Computed values

r2SCAN+rVV10 run on Cs8VAs14O3F (P1, No. 1) finished: ΔH_f = -1.02 eV per atom
r2SCAN meta-GGA run on TbZrVO6 (C2, No. 5) finished: ΔH_f = -3.40 eV per atom
r2SCAN meta-GGA run on ScIn2N3 (Cm, No. 8) finished: ΔH_f = -0.69 eV per atom
r2SCAN+rVV10 run on Sc2SnSe5 (C2/m, No. 12) finished: ΔH_f = -1.35 eV per atom
r2SCAN meta-GGA run on NaFe4N4 (P1, No. 1) finished: ΔH_f = -0.15 eV per atom
r2SCAN meta-GGA run on RbOs(BO3)2 (R-3, No. 148) finished: ΔH_f = -1.99 eV per atom
r2SCAN meta-GGA run on W2Ga3Si (Cmce, No. 64), non-spin-polarized finished: ΔH_f = 0.03 eV per atom
r2SCAN meta-GGA run on BaZn3O4 (Pmc2_1, No. 26) finished: ΔH_f = -1.86 eV per atom